Calculated properties

According to HSE06, La6C2InSb (space group Fm-3m) has a density of states within about 0.2 eV of the Fermi level of 0.377 states/eV per atom, a shear modulus (Hill average) of 46.28 GPa, a Young's modulus (Hill average) of 112.4 GPa, an elastic constant C11 of 142.5 GPa, an elastic constant C12 of 27.22 GPa and an elastic constant C44 of 39.94 GPa.

At the r2SCAN+SOC level, tetragonal V7Ir (space group I4/mmm) shows a density of states within about 0.2 eV of the Fermi level of 0.897 states/eV per atom.

According to r2SCAN, RhAl5 (space group P4/mmm) has a density of states within about 0.2 eV of the Fermi level of 0.312 states/eV per atom, a shear modulus (Hill average) of 49.10 GPa, a Young's modulus (Hill average) of 128.8 GPa, an elastic constant C11 of 187.2 GPa, an elastic constant C12 of 91.22 GPa and an elastic constant C13 of 83.17 GPa.

According to PBEsol, tetragonal YHfPt2 (space group P4/mmm) has a density of states within about 0.2 eV of the Fermi level of 0.757 states/eV per atom, a mean Fermi velocity of 4.612 10⁵ m/s, a shear modulus (Hill average) of 39.97 GPa, a Young's modulus (Hill average) of 109.7 GPa, an elastic constant C11 of 191.1 GPa and an elastic constant C12 of 119.8 GPa.

According to revTPSS, tetragonal Pd5TlSb (space group P4/mmm) has a density of states within about 0.2 eV of the Fermi level of 0.189 states/eV per atom.

According to LDA, Co3Ga2Sn2 (space group R-3m) has a density of states within about 0.2 eV of the Fermi level of 0.408 states/eV per atom.

At the LDA level, rhombohedral Fe6Si (space group R-3m) (at 5 GPa) shows a density of states within about 0.2 eV of the Fermi level of 0.881 states/eV per atom, a spin polarisation near the Fermi level of 47.52 % and a largest spin moment on one atom of 2.265 μB.

At the r2SCAN+SOC level, Zr2Ag2Ga3Sn (space group Fmmm) shows a density of states within about 0.2 eV of the Fermi level of 0.354 states/eV per atom.

According to r2SCAN, TaW5Mo (space group Fmm2) (-4.5% biaxial strain in the (001) plane) has a density of states within about 0.2 eV of the Fermi level of 0.404 states/eV per atom, an energy relative to the unstrained cell of 118.7 meV/atom and a mean in-plane stress, positive in tension of -28.54 GPa.

At the optPBE-vdW level, trigonal ZnSbAs (space group P3m1) (-4.5% biaxial strain in the (0001) plane) shows a density of states within about 0.2 eV of the Fermi level of 0.363 states/eV per atom, a mean Fermi velocity of 9.493 10⁵ m/s, an energy relative to the unstrained cell of 27.73 meV/atom and a mean in-plane stress, positive in tension of -4.486 GPa.

At the r2SCAN level, trigonal Pt2Al3 (space group P-3m1) (-2.4% uniaxial strain along [0001]) shows a density of states within about 0.2 eV of the Fermi level of 0.172 states/eV per atom and a uniaxial stress, positive in tension of -7.281 GPa.

At the HSE06 level, rhombohedral Pd3Cu2AgIn2 (space group R3m) (on the lattice of Pd3Au2AgIn2) shows a density of states within about 0.2 eV of the Fermi level of 0.320 states/eV per atom.